Simulation summary

## Fe interstitial at the graded Si(001)/SiO2 interface, 1.69·10¹⁴ at./cm²
DFT-HSE06 results
remark: an idealized interface; this method failed its lab check
energy change on moving the impurity from bulk silicon to the interface: 0.23 eV
electron potential energy step due to the dopant, SiO2 side minus Si side: -0.10 eV

## Er in place of Ni at the interface of NiSi(010) on Si(001), 1.69×10¹⁴ per cm²
DFT-r2SCAN results
remark: another sort of site lies lower; a lone dopant may differ; an idealized interface; this method failed its lab check
E_seg (relative to bulk NiSi): -2.06 eV
n-type SBH modulation by the interfacial dopant, relative to the undoped contact: -0.17 eV

## Mg substituting for Ge or Si at the interface of Ge grown on Si0.25Ge0.75(001), 1.59·10¹⁴ at./cm²
DFT-r2SCAN results
remark: the alloy is an ordered stand-in
E_seg (relative to bulk Si0.25Ge0.75): -0.21 eV
energy change on moving the impurity from bulk germanium to the interface: 0.02 eV
energy of transfer from bulk Si0.25Ge0.75 to bulk germanium: -0.23 eV

## palladium substitution for cobalt at the seven-fold CoSi2(001)/Si(001) interface, 1.69·10¹⁴ at./cm²
DFT-HSE06 results
remark: the contact is strongly strained; an idealized interface; the same calculation in r2SCAN failed its lab check
E_seg (relative to bulk CoSi2): -0.70 eV

## O as an interstitial at the interface of Si0.75Ge0.25 on Si(110), 1.19×10¹⁴ per cm²
DFT-r2SCAN results
remark: the alloy is an ordered stand-in
energy change on moving the impurity from bulk silicon to the interface: -0.11 eV
E_seg (relative to bulk Si0.75Ge0.25): -0.01 eV
transfer energy from bulk Si to bulk Si0.75Ge0.25: -0.10 eV
shift in band alignment of Si0.75Ge0.25 with respect to silicon: -0.01 eV

## Li (interstitial) at the boundary between the Si0.75Ge0.25 layer and the underlying Si(110), 0.6·10¹⁴ at./cm²
DFT-r2SCAN results
remark: the alloy is an ordered stand-in
energy change on moving the impurity from bulk silicon to the interface: -0.08 eV
E_seg (relative to bulk Si0.75Ge0.25): 0.02 eV

## Si→Al substitution at the NiSi(101)/Si(111) junction interface, 1.95·10¹⁴ at./cm²
DFT-HSE06 results
remark: an idealized interface; the same calculation in r2SCAN failed its lab check
energy change on moving the impurity from bulk silicon to the interface: -1.72 eV
E_seg (relative to bulk NiSi): -0.29 eV
transfer energy from bulk Si to bulk NiSi: -1.42 eV
n-type SBH modulation by the interfacial dopant, relative to the undoped contact: 0.03 eV

## nickel substitution for cobalt at the seven-fold CoSi2(001)/Si(001) interface, 0.84·10¹⁴ at./cm²
DFT-r2SCAN results
remark: the contact is strongly strained; an idealized interface; this method failed its lab check
E_seg (relative to bulk CoSi2): -0.10 eV

## Zn_Ga or Zn_In substitutional defect at the TiN(001)/In0.5Ga0.5As(001) interface, 0.72·10¹⁴ at./cm²
DFT-r2SCAN results
remark: an idealized interface; this method failed its lab check on Si and Ge
E_seg (relative to bulk In0.5Ga0.5As): -0.35 eV

## interstitial H at the NiGe(001)/Ge(001) interface, 1.03·10¹⁴ at./cm²
DFT-r2SCAN results
remark: the contact is strongly strained; an idealized interface; this method failed its lab check
energy change on moving the impurity from bulk germanium to the interface: -1.65 eV
E_seg (relative to bulk NiGe): -0.84 eV
transfer energy from bulk Ge to bulk NiGe: -0.81 eV

## substitutional Pt on the Er site at the Er3Si5(0001)/Si(111) interface, 0.65·10¹⁴ at./cm²
DFT-r2SCAN results
remark: another sort of site lies lower; an idealized interface; this method failed its lab check
E_seg (relative to bulk Er3Si5): 0.16 eV
n-type SBH modulation by the interfacial dopant, relative to the undoped contact: 0.09 eV

## substitutional Y on the Ti site at the TiSi(111)/Si(001) interface, 0.56·10¹⁴ at./cm²
DFT-r2SCAN results
remark: an idealized interface; this method failed its lab check
E_seg (relative to bulk TiSi): -1.47 eV
n-type SBH modulation by the interfacial dopant, relative to the undoped contact: 0.01 eV

## TiN(111)/GaN(10-10), H interstitial at the interface, 3.03·10¹⁴ at./cm²
DFT-HSE06 results
remark: the contact is strongly strained; the reference site may not be converged; a lone dopant may differ; an idealized interface; the same calculation in r2SCAN failed its lab check on Si and Ge
E_seg (relative to bulk GaN): -4.30 eV
E_seg (relative to bulk TiN): -3.39 eV
ΔE for solute transfer (bulk GaN → bulk TiN): -0.91 eV

## substitutional Be on the In site at the TiN(001)/InP(001) interface, 0.72·10¹⁴ at./cm²
DFT-r2SCAN results
remark: the reference site may not be converged; an idealized interface; this method failed its lab check on Si and Ge
E_seg (relative to bulk InP): -0.65 eV

## hydrogen on an interstitial interface site of a MoSi2(110) film on Si(001), 0.56·10¹⁴ at./cm²
DFT-r2SCAN results
remark: an idealized interface; this method failed its lab check
energy change on moving the impurity from bulk silicon to the interface: -1.61 eV
E_seg (relative to bulk MoSi2): -1.26 eV
n-type SBH modulation by the interfacial dopant, relative to the undoped contact: -0.02 eV

## Ga-for-Ge/Si substitution at the PtSi(110)/Si0.5Ge0.5(111) heterointerface, 1.25·10¹⁴ at./cm²
DFT-r2SCAN results
remark: an idealized interface; this method failed its lab check
E_seg (relative to bulk Si0.5Ge0.5): -0.75 eV
E_seg (relative to bulk PtSi): 0.09 eV
ΔE for solute transfer (bulk Si0.5Ge0.5 → bulk PtSi): -0.85 eV